DFT results

We ran HSE06 on r²SCAN geometries on an O atom (bonded to 2 In and 2 Zn; 3.44 Å from the defect) at an O vacancy (charge +2; the missing O was bonded to 2 In and 1 Zn; nearest metals In at 2.0 Å, In at 2.1 Å, Zn at 2.3 Å, Ga at 3.1 Å and Zn at 3.2 Å) in InGaZnO<sub>4</sub> (amorphous, low density, 5.24 g/cm³) (remark: such values missed their lab check; a learned potential made the glass; includes a lasting rearrangement of the glass; the sign means little, as η is near 1) and found that its ¹⁷O NMR quadrupolar coupling parameter C_Q is -4.24 MHz.
We ran HSE06 on r²SCAN geometries on an O atom (bonded to 3 In and 1 Zn; 3.79 Å from the defect) at an O vacancy (charge +2; the missing O was bonded to 1 In, 1 Ga and 1 Zn; nearest metals Zn at 2.1 Å, Ga at 2.4 Å, In at 2.5 Å, In at 3.0 Å and Zn at 3.0 Å) in amorphous In-Ga-Zn oxide (In:Ga:Zn = 4:2:3) (remark: such values missed their lab check; a learned potential made the glass) and found that its ¹⁷O NMR quadrupolar coupling parameter C_Q is 4.15 MHz.
We ran r2SCAN on an O atom (bonded to 1 In and 2 Ga; 3.49 Å from the defect) at an O vacancy (charge 0; the missing O was bonded to 1 In, 1 Ga and 1 Zn; nearest metals Ga at 1.5 Å, In at 1.9 Å, Zn at 2.5 Å, Ga at 3.4 Å and Zn at 3.5 Å) in amorphous mixed oxide of indium, gallium and zinc in the atomic proportions 2:1:1 (remark: such values missed their lab check; a learned potential made the glass) and found that its ¹⁷O NMR quadrupolar coupling parameter C_Q is 5.07 MHz and its electric field gradient asymmetry parameter is 0.61.
When an O atom (bonded to 3 Ga at 1.85 to 1.95 Å) in amorphous Ga<sub>2</sub>O<sub>3</sub> (quenched structure 4, no defects) is calculated with r²SCAN with semicore states (remark: such values missed their lab check; a learned potential made the glass), the ¹⁷O NMR quadrupolar coupling parameter C_Q is 4.74 MHz.
When an O atom (bonded to 2 In and 2 Zn; 3.67 Å from the defect) at interstitial H (charge +1; as a hydroxyl; nearest metals Zn at 2.5 Å, In at 2.5 Å, In at 2.7 Å, In at 2.7 Å and In at 2.8 Å) in indium zinc oxide (amorphous, 1 In per 2 Zn) is calculated with HSE06 on r²SCAN geometries (remark: such values missed their lab check; a learned potential made the glass), the ¹⁷O NMR quadrupolar coupling parameter C_Q is 3.04 MHz.
We ran LAK on r²SCAN geometries on an O atom (neighbours In at 2.10 Å (which has 4 O), In at 2.12 Å (5 O), In at 2.21 Å (5 O); 2.67 Å from the defect) at an O vacancy holding one H (charge +1; as H on metal; the missing O was bonded to 3 In; nearest metals In at 2.2 Å, In at 2.2 Å, In at 2.3 Å, In at 3.8 Å and In at 3.8 Å) in amorphous In2O3 (remark: such values missed their lab check; a learned potential made the glass) and found that its ¹⁷O NMR quadrupolar coupling parameter C_Q is 4.81 MHz and its electric field gradient asymmetry parameter is 0.31.
When an O atom (bonded to 3 In and 1 Zn at 1.92 to 2.28 Å) in amorphous mixed oxide of indium, gallium and zinc in the atomic proportions 10:1:1 (quenched structure 1, no defects) is calculated with r2SCAN (remark: such values missed their lab check; a learned potential made the glass), the ¹⁷O NMR quadrupolar coupling parameter C_Q is -2.64 MHz and the electric field gradient asymmetry parameter is 0.89.
We ran r²SCAN with semicore states on an O atom (bonded to 1 In and 2 Ga at 1.84 to 2.21 Å) in indium gallium oxide (amorphous, 1 In per 5 Ga) (quenched structure 2, no defects) (remark: such values missed their lab check; a learned potential made the glass) and found that its ¹⁷O NMR quadrupolar coupling parameter C_Q is 5.50 MHz.
When an O atom (bonded to 1 In and 2 Zn; 3.46 Å from the defect) at an O vacancy (charge 0; the missing O was bonded to 1 Ga and 2 Zn; nearest metals Ga at 1.6 Å, Zn at 1.7 Å, Zn at 1.7 Å, Zn at 3.0 Å and Zn at 3.2 Å) in amorphous mixed oxide of indium, gallium and zinc in the atomic proportions 5:1:3 is calculated with LAK on r²SCAN geometries (remark: such values missed their lab check; a learned potential made the glass), the ¹⁷O NMR quadrupolar coupling parameter C_Q is -1.86 MHz.
When an O atom (bonded to 3 Ga; 3.10 Å from the defect) at an O vacancy holding two H (charge 0; as two H on metals; the missing O was bonded to 3 Ga; nearest metals Ga at 1.6 Å, Ga at 2.0 Å, Ga at 2.1 Å, Ga at 3.5 Å and Ga at 3.5 Å) in gallium zinc oxide (amorphous, 5 Ga per 1 Zn) is calculated with LAK on r²SCAN geometries (remark: such values missed their lab check; a learned potential made the glass), the ¹⁷O NMR quadrupolar coupling parameter C_Q is 4.02 MHz.
When an O atom (bonded to 3 In and 1 Ga at 1.95 to 2.25 Å) in amorphous mixed oxide of indium, gallium and zinc in the atomic proportions 3:1:1 (quenched structure 4, no defects) is calculated with r²SCAN with semicore states (remark: such values missed their lab check; a learned potential made the glass), the ¹⁷O NMR quadrupolar coupling parameter C_Q is 2.52 MHz.
We ran LAK on r²SCAN geometries on an O atom (bonded to 3 In at 2.05 to 2.08 Å) in amorphous mixed oxide of indium, gallium and zinc in the atomic proportions 4:1:1 (quenched structure 1, no defects) (remark: such values missed their lab check; a learned potential made the glass) and found that its ¹⁷O NMR quadrupolar coupling parameter C_Q is 6.04 MHz.
We ran HSE06 on r²SCAN geometries on an O atom (bonded to 1 In and 3 Zn; 3.55 Å from the defect) at interstitial H (charge -1; as a hydroxyl; nearest metals Ga at 2.4 Å, Zn at 2.5 Å, Zn at 2.5 Å, In at 2.5 Å and Zn at 2.6 Å) in amorphous mixed oxide of indium, gallium and zinc in the atomic proportions 2:1:3 (remark: such values missed their lab check; a learned potential made the glass; it may ionize in a larger cell; metals trap two of the electrons, and in HSE06 such forms are almost never as stable as charge +1; includes a lasting rearrangement of the glass) and found that its ¹⁷O NMR quadrupolar coupling parameter C_Q is -2.51 MHz.
When an O atom (bonded to 1 In and 2 Ga; 2.95 Å from the defect) at an O vacancy holding one H (charge -1; as H on metal; the missing O was bonded to 3 Ga and 1 Zn; nearest metals Ga at 2.0 Å, Ga at 2.2 Å, Ga at 2.4 Å, Zn at 2.4 Å and Ga at 3.0 Å) in amorphous mixed oxide of indium, gallium and zinc in the atomic proportions 1:3:2 is calculated with LAK on r²SCAN geometries (remark: such values missed their lab check; a learned potential made the glass; it may ionize in a larger cell; metals trap two of the electrons, and in HSE06 such forms are almost never as stable as charge +1; includes a lasting rearrangement of the glass), the ¹⁷O NMR quadrupolar coupling parameter C_Q is 5.25 MHz.
We ran LAK on r²SCAN geometries on an O atom (bonded to 1 In, 1 Ga and 2 Zn; to 1 In and 2 Zn without the defect; 3.63 Å from the defect) at interstitial H (charge +1; as a hydroxyl; nearest metals In at 2.5 Å, Zn at 2.5 Å, Zn at 2.5 Å, Ga at 2.7 Å and Ga at 3.0 Å) in amorphous mixed oxide of indium, gallium and zinc in the atomic proportions 3:1:2 (remark: such values missed their lab check; a learned potential made the glass) and found that its ¹⁷O NMR quadrupolar coupling parameter C_Q is -3.20 MHz.
When an O atom (bonded to 2 Ga and 1 Zn; 2.89 Å from the defect) at interstitial H (charge -1; as a hydroxyl; nearest metals Ga at 2.3 Å, In at 2.7 Å, Ga at 2.9 Å, In at 2.9 Å and Ga at 2.9 Å) in amorphous mixed oxide of indium, gallium and zinc in the atomic proportions 2:2:1 is calculated with HSE06 on r²SCAN geometries (remark: such values missed their lab check; a learned potential made the glass; metals trap two of the electrons, and in HSE06 such forms are almost never as stable as charge +1), the ¹⁷O NMR quadrupolar coupling parameter C_Q is 6.11 MHz.
We ran LAK on r²SCAN geometries on an O atom (bonded to 1 In and 3 Zn; 3.30 Å from the defect) at interstitial H (charge +1; as a hydroxyl; nearest metals Zn at 2.4 Å, Ga at 2.5 Å, Zn at 2.7 Å, Zn at 2.7 Å and Zn at 2.7 Å) in amorphous mixed oxide of indium, gallium and zinc in the atomic proportions 1:1:4 (remark: such values missed their lab check; a learned potential made the glass; includes a lasting rearrangement of the glass) and found that its ¹⁷O NMR quadrupolar coupling parameter C_Q is 2.81 MHz.
When an O atom (of a hydroxyl; neighbours Zn at 2.08 Å (which has 4 O), Zn at 2.09 Å (4 O), In at 2.32 Å (5 O); H at 0.974 Å; 0.97 Å from the defect) at an O vacancy holding two H (charge +2; as one H on metal and a hydroxyl; the missing O was bonded to 3 In and 1 Zn; nearest metals Zn at 2.1 Å, In at 2.1 Å, In at 2.2 Å, In at 2.7 Å and Zn at 2.8 Å) in indium zinc oxide (amorphous, 1 In per 3 Zn) is calculated with LAK on r²SCAN geometries (remark: such values missed their lab check; a learned potential made the glass), the ¹⁷O NMR quadrupolar coupling parameter C_Q is -6.12 MHz and the electric field gradient asymmetry parameter is 0.35.
When an O atom (bonded to 2 In and 2 Zn; to 1 In and 2 Zn without the defect; 3.06 Å from the defect) at interstitial H (charge -1; as a hydroxyl; nearest metals Zn at 2.3 Å, Zn at 2.5 Å, In at 2.7 Å, In at 2.9 Å and In at 2.9 Å) in amorphous In-Zn oxide (In:Zn = 2:1) is calculated with HSE06 on r²SCAN geometries (remark: such values missed their lab check; a learned potential made the glass; it may ionize in a larger cell; metals trap two of the electrons, and in HSE06 such forms are almost never as stable as charge +1; includes a lasting rearrangement of the glass), the ¹⁷O NMR quadrupolar coupling parameter C_Q is -2.62 MHz.
We ran LAK on r²SCAN geometries on an O atom (neighbours Ga at 1.84 Å (which has 4 O), Zn at 1.92 Å (4 O), Zn at 1.98 Å (4 O); 2.78 Å from the defect) at interstitial H (charge -1; as H on metal; nearest metals Zn at 1.6 Å, Ga at 2.6 Å, Ga at 2.7 Å, Ga at 3.1 Å and Ga at 3.1 Å) in amorphous In-Ga-Zn oxide (In:Ga:Zn = 2:3:1) (remark: such values missed their lab check; a learned potential made the glass; usually not the lowest form at this charge) and found that its ¹⁷O NMR quadrupolar coupling parameter C_Q is 4.88 MHz and its electric field gradient asymmetry parameter is 0.13.
When an O atom (bonded to 1 Ga and 3 Zn; 3.68 Å from the defect) at an O vacancy holding one H (charge -1; as H on metal; the missing O was bonded to 1 Ga and 3 Zn; nearest metals Ga at 1.5 Å, Zn at 1.7 Å, Zn at 1.8 Å, Zn at 2.0 Å and Ga at 3.3 Å) in gallium zinc oxide (amorphous, 1 Ga per 1 Zn) is calculated with r2SCAN (remark: such values missed their lab check; a learned potential made the glass; metals trap two of the electrons, and in HSE06 such forms are almost never as stable as charge +1), the ¹⁷O NMR quadrupolar coupling parameter C_Q is 1.70 MHz and the electric field gradient asymmetry parameter is 0.84.
When an O atom (bonded to 2 Ga and 1 Zn at 1.89 to 2.03 Å) in gallium zinc oxide (amorphous, 2 Ga per 1 Zn) (quenched structure 1, no defects) is calculated with HSE06 on r²SCAN geometries (remark: such values missed their lab check; a learned potential made the glass), the ¹⁷O NMR quadrupolar coupling parameter C_Q is 3.91 MHz.
We ran HSE06 on r²SCAN geometries on an O atom (bonded to 2 In and 2 Zn; 3.27 Å from the defect) (the higher in coupling of 2 such) at an O vacancy holding one H (charge +1; as H on metal; the missing O was bonded to 3 In and 1 Zn; nearest metals In at 2.0 Å, In at 2.3 Å, In at 2.5 Å, Zn at 2.6 Å and Zn at 2.6 Å) in indium zinc oxide (amorphous, 1 In per 1 Zn) (remark: such values missed their lab check; a learned potential made the glass) and found that its ¹⁷O NMR quadrupolar coupling parameter C_Q is 2.72 MHz.
When an O atom (bonded to 1 In and 3 Zn; 3.34 Å from the defect) at interstitial H (charge -1; as H on metal; nearest metals In at 1.9 Å, Zn at 1.9 Å, Zn at 3.0 Å, In at 3.1 Å and In at 3.3 Å) in amorphous In-Ga-Zn oxide (In:Ga:Zn = 5:1:6) is calculated with LAK on r²SCAN geometries (remark: such values missed their lab check; a learned potential made the glass; usually not the lowest form at this charge), the ¹⁷O NMR quadrupolar coupling parameter C_Q is 3.05 MHz.